ZrPbO₄ (space group P2/c, No. 13), temperature: 300, bands: hse06, doping: 18 by Boltzmann transport at a constant relaxation time (r²SCAN's bands fitted to HSE06's, with spin-orbit coupling) → thermoelectric power from the band structure alone at an electron density of 10¹⁸ cm⁻³ and 300 K -446 uV/K, conductivity mass m_cond at 300 K and an electron density of 10¹⁸/cm³ 0.57 m_0, complexity factor N_v*K* at 300 K for electron doping of 10¹⁸ cm⁻³ 1.3, maximum n-type power factor at 300 K (τ = 10 fs) 7.1 μW/(cm K²), maximum n-type power factor along the best axis at 300 K (τ = 10 fs) 10.7 μW/(cm K²), n-type power factor anisotropy at 300 K (best-axis peak over worst-axis value at the same doping) 6.2